Calculated properties

| crystal | system | functional | remark | ground-state IAO charge of N [e] |
|---|---|---|---|---|
| a-HfO2/a-In2O3 stack | added N atom (bonded to 2 O at 1.22 to 1.24 Å and 1 Hf at 2.29 Å; 0.7 Å into the amorphous In2O3 from the interface) at an O vacancy with 2 N in place of 2 O beside it (charge +6; 0.7 Å into the amorphous In2O3 from the interface) in a stack | HSE | one small model of the interface; includes a wider rearrangement of the stack; an unsure alignment; atoms move off their sites; the defect has rebonded away from its first site | 0.37 |
| SiO2 on the polar faces of GaN | N atom (bonded to 3 Ga at 1.93 to 1.98 Å and 1 Ge at 1.99 Å; bonded to the added Ge; 1.4 Å into the GaN from the interface at the Ga face (0001) of GaN) at a Ga dangling bond (backed by three N) with Ge in place of the Ga (charge 0; 0.4 Å into the GaN from the interface at the Ga face (0001) of GaN) in a stack | HSE | one small model of the interface | -0.85 |
| pseudomorphic Al0.25Ga0.75N/GaN(0001) | N atom (bonded to 4 Ga at 1.93 to 1.97 Å; 4.2 Å from the defect's centre; 1.6 Å into the GaN from the interface at the Ga face (0001) of GaN) at an N vacancy with added H (charge 0; 0.9 Å into the GaN from the interface at the Ga face (0001) of GaN) in a stack | HSE | one small model of the interface; the alloy is an ordered stand-in | -0.85 |
| SiO2/Si(110) interface | added N atom (bonded to 2 H at 1.01 Å and 1 Si at 1.70 Å; 2.0 Å into the amorphous SiO2 from the interface) at a Si dangling bond (backed by two O and one Si) with added NH2 (charge 0; 1.7 Å into the amorphous SiO2 from the interface) in a stack | HSE | one small model of the interface | -0.94 |
| Si3N4/Si(001) interface | N atom (bonded to 3 Si at 1.74 to 1.80 Å; 3.4 Å from the defect's centre; 2.5 Å into the amorphous Si3N4 from the interface) at an N vacancy (charge -1; 3.2 Å into the amorphous Si3N4 from the interface) in a stack | HSE | one small model of the interface | -1.13 |